DFT results

Sb3AlP4 [P-4m2, No. 115], on the lattice of In3AlP4; PBE; density of states within about 0.2 eV of the Fermi level 0.424 states/eV per atom
D022 VAl3; PBE (remark: doubtful); density of states within about 0.2 eV of the Fermi level 0.203 states/eV per atom
Zr2TaC2N [P-3m1]; PBEsol; density of states within about 0.2 eV of the Fermi level 0.278 states/eV per atom; shear modulus (Hill average) 190.5 GPa; Young's modulus (Hill average) 465.8 GPa; elastic constant C11 520.0 GPa; elastic constant C12 138.5 GPa; elastic constant C13 178.2 GPa
Zn3NSb [Pm-3m, No. 221]; PBEsol; density of states within about 0.2 eV of the Fermi level 0.246 states/eV per atom
beta-brass (CuZn), +2% biaxial strain in the (111) plane; LDA; density of states within about 0.2 eV of the Fermi level 0.246 states/eV per atom; mean Fermi velocity 13.00 10⁵ m/s
NbWRhAl [P4mm, No. 99]; PBEsol; density of states within about 0.2 eV of the Fermi level 0.755 states/eV per atom; mean Fermi velocity 3.010 10⁵ m/s; Drude plasma energy (mean over directions) 4.169 eV; Drude plasma energy (in the basal plane) 4.628 eV; Drude plasma energy (along c) 3.050 eV; resistivity times mean free path, ρλ (mean over directions) 10.79 10⁻¹⁶ Ω m²
PbBe2P2 [P-3m1, No. 164]; optB88-vdW; density of states within about 0.2 eV of the Fermi level 0.189 states/eV per atom
γ-TiCu [P4/nmm, No. 129], +1% biaxial strain in the (001) plane; PBE; density of states within about 0.2 eV of the Fermi level 0.625 states/eV per atom; mean Fermi velocity 3.690 10⁵ m/s; energy relative to the unstrained cell 0.854 meV/atom; mean in-plane stress, positive in tension 1.615 GPa